Computed values

BiCs$_{2}$O$_{10}$SbSr$_{4}$ (C2/m) by WC => mixing energy relative to CsSr$_{2}$BiO$_{5}$ and CsSr$_{2}$SbO$_{5}$ in the Immm structure 0.294 meV/atom